CoGeTi (P-62m, hexagonal) by r2SCAN meta-GGA -> density 7.27 g/cm³, energy above competing phases -16 meV/atom, cohesive energy 5.00 eV/atom, states at Fermi level 0.29 per eV per atom
lutetium oxide iodide (P4/nmm, tetragonal) by r2SCAN+rVV10 -> density 7.81 g/cm³, energy above competing phases -92 meV/atom, cohesive energy 5.92 eV/atom
tetragonal caesium superoxide by r2SCAN meta-GGA -> density 3.95 g/cm³, cohesive energy 3.05 eV/atom; vs experiment: density = 3.8 g/cm³ (tetragonal)
S4SiSrTl2 (Ama2, orthorhombic) by GGA-PBE -> density 5.03 g/cm³, energy above competing phases 62 meV/atom, cohesive energy 3.74 eV/atom
Li8GeO6 (P63cm) by r2SCAN meta-GGA -> density 2.69 g/cm³, energy above competing phases 4 meV/atom, cohesive energy 4.31 eV/atom
GeK2Si (C2/c, monoclinic) by r2SCAN meta-GGA -> density 2.32 g/cm³, energy above competing phases 13 meV/atom, cohesive energy 2.77 eV/atom
Pb2NiF6 (I4/mmm) by r2SCAN meta-GGA -> density 8.02 g/cm³, energy above competing phases 8 meV/atom, cohesive energy 4.19 eV/atom
Co2P2RhTc (Pmn21, orthorhombic) by r2SCAN+rVV10 -> density 9.05 g/cm³, cohesive energy 5.49 eV/atom, states at Fermi level 0.508 per eV per atom
H3I3NP (Cm, monoclinic) by optB86b-vdW -> density 3.99 g/cm³, energy above competing phases 71 meV/atom
Pb3Sr2 (P4/mbm, tetragonal) by r2SCAN meta-GGA -> density 7.58 g/cm³, energy above competing phases 8 meV/atom, cohesive energy 3.01 eV/atom, states at Fermi level 0.50 per eV per atom
BInTm3 (Pm-3m, cubic) by r2SCAN meta-GGA -> density 8.71 g/cm³, states at Fermi level 0.912 per eV per atom
CdPbSe2 (Pnma, orthorhombic) by r2SCAN+rVV10 -> density 7.31 g/cm³, energy above competing phases 58 meV/atom, cohesive energy 3.10 eV/atom
AsKMn4Se3 (Pm, monoclinic) by r2SCAN meta-GGA -> density 3.80 g/cm³, cohesive energy 3.56 eV/atom
beryllium aluminum oxide (P63mc, hexagonal) by r2SCAN meta-GGA -> density 3.71 g/cm³, energy above competing phases 31 meV/atom, cohesive energy 6.39 eV/atom; vs experiment: BeAl2O4 (chrysoberyl, Pnma): density = 3.72 g/cm³ (yellow gem)
Cu3Li3O8V2 (Pm, monoclinic) by r2SCAN meta-GGA -> density 4.16 g/cm³, cohesive energy 4.98 eV/atom
OsSiTi (Ima2, orthorhombic) by r2SCAN meta-GGA -> density 10.35 g/cm³, energy above competing phases -106 meV/atom, cohesive energy 6.66 eV/atom, states at Fermi level 0.28 per eV per atom
UCuPO (P4/nmm) by r2SCAN meta-GGA -> density 9.75 g/cm³, energy above competing phases -30 meV/atom, cohesive energy 5.76 eV/atom
CuGd2KS4 (Cmcm, orthorhombic) by r2SCAN meta-GGA -> density 4.86 g/cm³, energy above competing phases -28 meV/atom, cohesive energy 4.97 eV/atom
lanthanum triiodide (P63/m, hexagonal) by r2SCAN+rVV10 -> density 5.48 g/cm³, energy above competing phases 16 meV/atom, cohesive energy 3.90 eV/atom; vs experiment: LaI3 (Cmcm): cohesive energy = 3.67 eV per atom (heats of formation); LaI3 (orthorhombic, Cmcm): density = 5.6 g/cm³ (298 K)
CeB5 (P4/mmm) by GGA-PBE -> density 4.85 g/cm³, energy above competing phases 225 meV/atom, cohesive energy 6.27 eV/atom, states at Fermi level 0.83 per eV per atom
thorium monoarsenide (Fm-3m, cubic) by r2SCAN+rVV10 -> density 9.48 g/cm³, cohesive energy 6.31 eV/atom, states at Fermi level 0.639 per eV per atom
TbTe5Tl4 (P3m1, trigonal) by r2SCAN+rVV10 -> density 7.62 g/cm³, states at Fermi level 0.594 per eV per atom
O4PrSrV (I4mm, tetragonal) by r2SCAN+U -> density 6.08 g/cm³, energy above competing phases -14 meV/atom
PbMn4Fe3O12 (Im-3) by r2SCAN meta-GGA -> density 6.52 g/cm³, energy above competing phases 115 meV/atom, cohesive energy 4.93 eV/atom, states at Fermi level 0.29 per eV per atom
Ti2SnS5 (P21/m) by r2SCAN+rVV10 -> density 3.51 g/cm³, energy above competing phases 37 meV/atom, cohesive energy 4.81 eV/atom
Y3Cu7S8 (P3m1) by GGA-PBE -> density 4.88 g/cm³, energy above competing phases 34 meV/atom, cohesive energy 4.38 eV/atom
manganese monoxide (P63/mmc, hexagonal) by r2SCAN+U -> density 5.36 g/cm³; vs experiment: MnO (Fm-3m): density = 5.4 g/cm³ (298 K)
Ba2O3 (P-6m2, hexagonal) by r2SCAN meta-GGA -> density 5.47 g/cm³, energy above competing phases 153 meV/atom, cohesive energy 4.72 eV/atom
CrMn2N4 (Fd-3m, cubic) by r2SCAN meta-GGA -> density 5.32 g/cm³, cohesive energy 4.60 eV/atom, states at Fermi level 0.308 per eV per atom
Cu4FeS10 (C2/m, monoclinic) by GGA-PBE -> density 4.31 g/cm³, energy above competing phases 73 meV/atom, cohesive energy 3.45 eV/atom, states at Fermi level 0.53 per eV per atom
Eu2MgH2O2 (I4/mmm) by r2SCAN+rVV10 -> density 6.26 g/cm³, energy above competing phases 82 meV/atom, cohesive energy 4.40 eV/atom
NiSiTi (P63mc, hexagonal) by r2SCAN meta-GGA -> density 5.38 g/cm³, energy above competing phases 72 meV/atom, cohesive energy 5.46 eV/atom